{"compound": "Ga4CO4", "space_group": "I-4", "system": "+1% strain applied along the [110] axis", "method": "PBEsol", "lowest optical phonon frequency at Γ (imaginary shown as negative) [cm^-1]": 151.0, "average high-frequency dielectric constant": 4.478, "directionally averaged long-wavelength refractive index": 2.116}
{"compound": "FeRh2In", "space_group": "P4/mmm", "system": "-4.5% strain applied along the [100] axis", "method": "PBEsol", "lowest optical phonon frequency at Γ (imaginary shown as negative) [cm^-1]": 133.5}
{"compound": "Al3NPAs", "space_group": "P3m1", "system": "+0.5% equibiaxial strain in (11-20)", "method": "r2SCAN", "lowest optical phonon frequency at Γ (imaginary shown as negative) [cm^-1]": 87.11}
{"compound": "MoRh3Ga2", "space_group": "P4/mmm", "method": "HSEsol", "lowest optical phonon frequency at Γ (imaginary shown as negative) [cm^-1]": 102.7}